Simulation summary

[revPBE+D3] monoclinic Ba1 Ga2 Ge2 O8 [#14]: electronic permittivity = 3.09
[r2SCAN with independent particles and G0W0's gap] chalcopyrite CdGeP2 [I-42d], on the r2SCAN structure: electronic permittivity = 10.1 [measured: electronic permittivity = 9.85 (chalcopyrite)]
[DFT-LDA] BaGd2ZnO5 [Pnma]: electronic permittivity = 4.95
[revPBE] t-ZrO2: electronic permittivity = 5.44 [measured: electronic permittivity = 4.9 (tetragonal, average over directions)]
[PBE+D3] paraelectric SbSI: electronic permittivity = 10.9 [measured: SbSI (phase not stated): electronic permittivity = 10 (along c, 295 K)]
[B3LYP] inverse spinel MgFe2O4 [#74]: electronic permittivity = 5.08
[revPBE] tetragonal BaWO4: electronic permittivity = 3.25
[r2SCAN0] wolframite-type MgWO4: electronic permittivity = 3.77